DFT results

With HSE06+D3(BJ), we obtain for N2 S6 V1 in R3 a density of states within about 0.2 eV of the Fermi level of 0.298 states/eV per atom.

With HSE06, we obtain for PbAuF5 in P-1 (remark: doubtful) a hole mass (harmonic mean over directions) of 0.516 m_e.

Calculations on Nb7Pt in R-3m with r²SCAN yield a density of states within about 0.4 eV of the Fermi level of 0.786 states/eV per atom.

Calculations on Ni3 O2 in Cmcm with r²SCAN yield a density of states within about 0.2 eV of the Fermi level of 0.555 states/eV per atom, a spin polarisation near the Fermi level of -57.30 % and a largest spin moment on one atom of 1.225 μB.

With revTPSS, we obtain for Li2HgGeS2Se2 in Fmm2 an energy of formation of -0.71 eV per atom.

With TASK, we obtain for Al1 B2 In1 N4 in I-42m (remark: doubtful) a hole mass (harmonic mean over directions) of 0.632 m_e.

Calculations on Ag1 Cu3 Ru2 in Amm2 with r²SCAN yield a volume of 13.4 Å³ per atom.

With HSE06, we obtain for Au1 Ni3 in I4/mmm (remark: doubtful: the run may have ended in a false, metastable or unconverged electronic or spin state) a net moment of 0.66 μB per atom. Experiment gives Ni0.75Au0.25 (alloy, Fm-3m) a saturation moment per atom of 0.32 μB (quenched solid solution, from saturation magnetisation extrapolated to 0 K).

With r2SCAN+D3(BJ), we obtain for P4Se2S3 in C2/c a density of 2.963 g/cm³, a mean distance to the nearest neighbour of 2.160 Å, a lattice constant a of 9.576 Å, a lattice constant b of 11.04 Å, a lattice constant c of 8.414 Å and a β of the conventional cell of 107.7 °.

With rev-vdW-DF2, we obtain for Nb1 Se8 Sn3 in P-3m1 a volume of 25.1 Å³ per atom.

With r²SCAN, we obtain for Ag1 Cu1 O4 S1 in I-4 a calculated band gap of 0.51 eV.

Calculations on Cl6 Hg1 K1 Tl1 in P312 with r²SCAN yield a volume of 30.6 Å³ per atom.

With r²SCAN, we obtain for Sn3Pb4SeTe6 in C2/m a mean distance from the Pb site to its 6 nearest neighbours of 3.231 Å.

Calculations on Al3 Bi8 Ga5 in R3m with LAK (remark: doubtful: it includes the strain energy of another functional's geometry) yield an energy of formation of 0.01 eV per atom.

Calculations on Ge1 Hg6 La2 Si1 in Amm2 with r²SCAN yield an energy of formation of -0.32 eV per atom.

With OFR2, we obtain for Cu1 S4 W1 in P2/c a density of states within about 0.4 eV of the Fermi level of 0.496 states/eV per atom.

Calculations on Al1 Cu2 Y1 in Fm-3m with r²SCAN yield a volume of 16.6 Å³ per atom.

With PET-MAD-S 1.6 (machine-learned potential), we obtain for Sr4In2Cu6Sn3Ge5 in Fmm2 (remark: without LO-TO splitting) a top optical phonon of 227 cm⁻¹.

Calculations on Lu2Si2O7 in C2/m (at 3 GPa) with MGGAC yield a hole mass (harmonic mean over directions) of 2.812 m_e.

Calculations on Fe1 Ga2 Mn1 Ni4 in P4/mmm (uniaxially strained by +3% along [001], zero transverse strain) with HISS (remark: doubtful: it relaxed to a cell whose proportions differ from the given one's by over 8%) yield a calculated band gap of 0.00 eV.

Calculations on Al5 Ga1 Ge4 Rh2 Y6 in Amm2 with PBEsol yield a density of states within about 0.4 eV of the Fermi level of 0.301 states/eV per atom.

With HSE06+BSE, we obtain for C10H8N2 in P2_1/c a binding energy of the lowest direct exciton of 1.398 eV, an energy of the lowest bright exciton of 2.828 eV and a refractive index at 589 nm with excitons of 1.925.

With PBEsol, we obtain for As1 Pd1 Sr1 in P-6m2 (in the BaPdAs lattice) a density of states within about 0.2 eV of the Fermi level of 0.484 states/eV per atom, a mean Fermi velocity of 5.971 10⁵ m/s, a shear modulus (Hill average) of 24.65 GPa, a Young's modulus (Hill average) of 63.52 GPa, an elastic constant C11 of 114.5 GPa and an elastic constant C12 of 60.52 GPa.

Calculations on Al1 Ca1 Cl5 in C2/c with r²SCAN yield an energy of formation of -2.09 eV per atom.